Computed values

Compound, System, Functional, Result
CHCC adsorbed on silicon-terminated CoSi₂(111) after deposition of 16.1 at./nm² of silicon, surface cell area 1.12 nm², rev-vdW-DF2, "minimum bond length from adsorbed-species carbon to surface silicon 1.90 angstrom; r_max(C–C), adsorbate-internal bonds 1.32 angstrom; internal C-H bond length of the adsorbate 1.09 angstrom"
"CHCHCH adsorbed on the Si-precovered (13.0 nm⁻²), Ni/Si-terminated (111) surface of NiSi", surface cell area 1.16 nm², rev-vdW-DF2, "minimum bond length from adsorbed-species carbon to surface silicon 1.86 angstrom; internal C-H bond length of the adsorbate 1.10 angstrom; r_max(C–C), adsorbate-internal bonds 1.48 angstrom"